Computed values

According to harmonic transition-state theory on rev-vdW-DF2, on-surface decomposition of Al(N(CH3)2)3I* to Al(N(CH3)2)3* and I* on D0₂₃ ZrAl3(110) with Al termination (remark: this method missed its lab check on barriers) has a log10(k_f/s⁻¹) at 200 °C of 6.8, a log10(k_f/s⁻¹) at 300 °C of 7.8, a log10(k_f/s⁻¹) at 400 °C of 8.5 and a log10 of the reverse rate constant in s⁻¹ at 300 °C, per site at unit coverages of 1.4.